Simulation summary

According to HISS, C1 Ge4 Si1 (P3m1, no. 156) (remark: without LO-TO splitting) has a top zone-centre optical mode of 692 cm-1.
According to DFT (r2SCAN), Ag3 I4 Li1 (I-42m, no. 121) (+3% (001) biaxial strain) (remark: without LO-TO splitting) has a top zone-centre optical mode of 264 cm-1.
According to DFT (r2SCAN), CsLi2Cl2I (P21/m) (remark: without LO-TO splitting) has a top zone-centre optical mode of 481 cm-1.
At the r2SCAN+D3(BJ) level, Al1 In3 S6 (Cm, no. 8) (sheared by +2.4% between the [100] and [010] axes) (remark: without LO-TO splitting) shows a top zone-centre optical mode of 544 cm-1.
At the hybrid DFT (HSE06) level, Br1 Mg1 S2 Sb1 (C2/m, no. 12) (remark: without LO-TO splitting) shows a top zone-centre optical mode of 352 cm-1.
According to DFT (r2SCAN), O1 Rb2 Se2 Zn2 (C2/m, no. 12) (remark: without LO-TO splitting) has a top zone-centre optical mode of 652 cm-1.
According to hybrid DFT (HSE06), Ag1 Ga7 (Fm-3m, no. 225) (remark: without LO-TO splitting) has a top zone-centre optical mode of 161 cm-1.
At the DFT (PBEsol) level, Hg1 Pd1 Zr1 (P4/nmm, no. 129) (remark: without LO-TO splitting) shows a top zone-centre optical mode of 223 cm-1.
At the DFT (r2SCAN) level, Hg2 In1 K1 Se4 (I222, no. 23) (remark: without LO-TO splitting) shows a top zone-centre optical mode of 240 cm-1.
At the DFT (r2SCAN) level, Cd2ZnS3 (P63mc) (remark: without LO-TO splitting) shows a top zone-centre optical mode of 334 cm-1.
At the DFT (r2SCAN) level, chalcopyrite CuAlSe2 (uniaxial strain ∥ [110]: +2.25%, transverse dimensions constant) (remark: without LO-TO splitting) shows a top zone-centre optical mode of 356 cm-1.
According to DFT (PBEsol), Nb6 V1 (C2/m, no. 12) (remark: without LO-TO splitting) has a top zone-centre optical mode of 213 cm-1.
According to DFT (PBEsol), Ca4 Cl1 I1 N2 (R-3m, no. 166) (remark: without LO-TO splitting) has a top zone-centre optical mode of 484 cm-1.
At the SevenNet-0 (machine-learned potential) level, C4 Cr1 Hf1 Si2 (P3m1, no. 156) (in the HfMoSi2C4 lattice) (remark: without LO-TO splitting) shows a top zone-centre optical mode of 760 cm-1.
According to DFT (PBEsol), Ge1 Ru1 (P6/mmm, no. 191) (remark: without LO-TO splitting) has a top zone-centre optical mode of 308 cm-1.
At the SevenNet-0 (machine-learned potential) level, Ga2 O3 S3 Si2 (P1, no. 1) (remark: without LO-TO splitting) shows a top zone-centre optical mode of 886 cm-1.
At the DFT (r2SCAN) level, Al3 In2 P5 (I-4m2, no. 119) (1 GPa) (remark: without LO-TO splitting) shows a top zone-centre optical mode of 463 cm-1.
According to SevenNet-0 (machine-learned potential), Ta3Nb3Ir2 (Pmm2) (remark: without LO-TO splitting) has a top zone-centre optical mode of 234 cm-1.
At the DFT (PBEsol) level, CaTlSbBr2Cl4 (C2) (+3% uniaxial strain along [001], other dimensions held) (remark: without LO-TO splitting) shows a top zone-centre optical mode of 233 cm-1.
According to r2SCAN+rVV10, Cl4 N1 Re1 (I4, no. 79) (6 GPa) (remark: without LO-TO splitting) has a top zone-centre optical mode of 1029 cm-1.
According to DFT (r2SCAN), Al1 La3 O1 (Pm-3m, no. 221) (sheared by +2.25% between the [110] and [001] axes) (remark: without LO-TO splitting) has a top zone-centre optical mode of 353 cm-1.
At the GFN1-xTB (tight binding) level, C1 Ge1 Si6 (P3m1, no. 156) (remark: without LO-TO splitting) shows a top zone-centre optical mode of 635 cm-1.
At the PBEsol+D3 level, beta-oxalic acid (C2H2O4) (remark: without LO-TO splitting) shows a top zone-centre optical mode of 1945 cm-1.
According to rVV10, InSb3Se2Te4 (R3m) (remark: without LO-TO splitting) has a top zone-centre optical mode of 169 cm-1.